Calculated properties

indium antimonate (InSbO4) [No. 13]
functional: a calculation of effective masses (r2SCAN on HSE06's structure, without spin-orbit coupling)
direction-averaged hole mass: 4.79 m₀
electron density-of-states effective mass: 0.23 m₀
m*_e along the lightest axis: 0.21 m₀
effective electron mass m_n* in the direction of largest mass: 0.25 m₀
energy of the next band above the CBM at the same k-point, relative to the CBM: 4.28 eV
m*_DOS,h: 8.42 m₀

MgSnN2 [R-3m]
functional: r2SCAN, averaged at 300 K
direction-averaged hole mass: 1.129 m₀

RbSbO2 [No. 15]
functional: r2SCAN, averaged at 300 K
direction-averaged hole mass: 2.94 m₀

bismuth sulfochloride (BiSCl) [No. 62]
functional: r2SCAN, averaged at 300 K
direction-averaged hole mass: 1.48 m₀

Pd2SBr2 [No. 141]
functional: r2SCAN, averaged at 300 K
direction-averaged hole mass: 1.203 m₀

YBiTe3 [No. 160]
functional: r2SCAN+rVV10, averaged at 300 K
direction-averaged hole mass: 0.62 m₀

Sc2Pt2SnTe [No. 115]
functional: r2SCAN, averaged at 300 K
direction-averaged hole mass: 0.45 m₀

Ba2ThMn2Sb4 [C2/m]
functional: r2SCAN, averaged at 300 K
direction-averaged hole mass: 0.45 m₀

LiSbS2 [No. 92]
functional: r2SCAN+rVV10, averaged at 300 K
direction-averaged hole mass: 0.16 m₀

LiHfON [No. 123]
functional: a calculation of effective masses (r2SCAN on HSE06's structure, without spin-orbit coupling)
direction-averaged hole mass: 0.23 m₀
electron density-of-states effective mass: 0.29 m₀
m*_e along the lightest axis: 0.07 m₀
effective electron mass m_n* in the direction of largest mass: 5.55 m₀
energy of the next band above the CBM at the same k-point, relative to the CBM: 4.90 eV
m*_DOS,h: 0.64 m₀

NbTe4I [No. 12]
functional: r2SCAN+D4, averaged at 300 K
direction-averaged hole mass: 0.82 m₀

zinc indium selenide (ZnIn2Se4) [No. 82]
functional: r2SCAN, averaged at 300 K
direction-averaged hole mass: 0.67 m₀